Q: What does r2SCAN give for Fe$_5$NiRh$_2$ (I4/mmm)?
A: The C$_{11}$ is 337 GPa, the C$_{12}$ is 104 GPa, the C$_{13}$ is 158 GPa, the C$_{33}$ is 273 GPa, the C$_{44}$ is 119 GPa and the C$_{66}$ is 56.8 GPa.

Q: What does r2SCAN+rVV10 give for Bi8Se3 (R-3m)?
A: The interband ε$_2$ at 3 eV is 22 and the interband ε$_2$ at 5 eV is 4.5.